Compound  Space group  System  Method  Computed min. direct gap [eV]
tetragonal CaAl2Te4  No. 125  +1% biaxial strain in the (001) plane, other dimensions held  GGA-PBEsol  1.199
cubic TiMnRhGe  No. 216  -  TASK  0.500